Calculated properties

According to PET-MAD-S 1.6+D3(BJ) (machine-learned potential), rhombohedral GaInSeTe (R3m, no. 160) has an elastic tensor component C44 of 10.40 GPa.